Computed values

1. BiSbSe2Te, sheet, two layers, parallel, Se over Se: LDA ionization potential 5.45 eV